Simulation summary

Calculations on ZnS (R3m) with a fit to the RPA's screening (on r2SCAN's bands) yield a reciprocal screening length of 1.27 Å⁻¹.